rev-vdW-DF2 gives C$_2$H$_5$* + O* → CH$_3$CH* + OH* on Ru(10$\bar{1}$5) (remark: this method missed its lab check) a reaction barrier referenced to the separately adsorbed reactants of 1.55 eV.

RPBE//rev-vdW-DF2 predicts that the reaction CH3CH* + O* → CH3C* + OH* on Mo(110) has a reaction barrier referenced to the separately adsorbed reactants of 1.13 eV.

r2SCAN+rVV10//rev-vdW-DF2 predicts that the reaction Si2H6* + F* → SiH3SiH2* + HF* on Ir(111) precovered with 7.8 F per nm² (1.03 nm² cell) (remark: the same calculation in rev-vdW-DF2 missed its lab check on clean surfaces' barriers; an adsorbed state may be short-lived; only a state on top of the layer, and a chemisorbed one may have been missed; it may split as it lands; only an estimate, as no saddle converged; a reactant or product has no intact minimum; the top lies below the separated reactants or products) has a reaction barrier referenced to the separately adsorbed reactants of -0.92 eV.

r2SCAN+rVV10//rev-vdW-DF2 predicts that RhCl* + H* → Rh* + HCl* on Rh(111) (remark: the same calculation in rev-vdW-DF2 missed its lab check; only an estimate, as no saddle converged; the slab's lower magnetic state isn't used) has a reaction barrier referenced to the separately adsorbed reactants of 1.77 eV.